Calculated properties

CuAu2Ag7 [Pm] by PBEsol => density of states within about 0.4 eV of the Fermi level 0.258 states/eV per atom, highest zone-centre vibration of the computed cell 182.3 cm⁻¹
SnHfS3Te [P3m1], P-for-S substitution (site 1 of 3), 1/12 substitution by r²SCAN+rVV10 => density of states within about 0.4 eV of the Fermi level 0.256 states/eV per atom
GaHfS [P4/nmm], neutral S-site vacancy, 48-atom supercell by r²SCAN => density of states within about 0.4 eV of the Fermi level 0.342 states/eV per atom
Al2Cu2Co2TiHf [P-4m2], neutral Al-on-Cu antisite, 32-atom supercell by PBEsol => density of states within about 0.4 eV of the Fermi level 0.664 states/eV per atom